We ran ωB97M-V//ωB97X-D3(BJ) on gaseous WO2Me (name: methyldioxotungsten) and found that its W 5d character of the excess-electron orbital in the relaxed anion is 61 %, its W 6s character of the excess-electron orbital in the relaxed anion is 32 %, its O 2p character of the excess-electron orbital in the relaxed anion is 4 % and its r_rms of the extra electron's orbital in the relaxed anion is 1.6 angstrom.
When gaseous WO2 (name: tungsten dioxide) is calculated with ωB97M-V//ωB97X-D3(BJ), the W 5d character of the excess-electron orbital in the relaxed anion is 62 %, the W 6s character of the excess-electron orbital in the relaxed anion is 15 %, the O 2p character of the excess-electron orbital in the relaxed anion is 12 %, the fraction of the relaxed anion's excess-electron orbital outside the occupied free-atom shells is 10 % and the r_rms of the extra electron's orbital in the relaxed anion is 1.5 angstrom.